First-principles data

| formula | symmetry | system | functional | remark | axial ¹⁸⁷Re hyperfine coupling b (A∥ = a + 2b) [MHz] |
|---|---|---|---|---|---|
| β-Ga2O3 | C2/m | Re on Ga's site, charge +3, spin 1/2, on the Ga site with 6 O at a mean 2.00 Å, about Cs symmetry, nucleus: Re with 6 O at 1.86 to 2.02 Å, part of the defect and with the most spin | r²SCAN on HSE06 geometries | transition-metal guests' couplings missed their lab check; the orbital term is left out, and may be large | -215 |
| α-Al2O3 | R-3c | Re atom occupying an Al lattice site, charge +1, spin 3/2, about C3 symmetry, nucleus: Re with 6 O at 1.98 to 2.02 Å, part of the defect and with the most spin | r²SCAN on HSE06 geometries | transition-metal guests' couplings missed their lab check; the orbital term is left out, and may be large | 3.27 |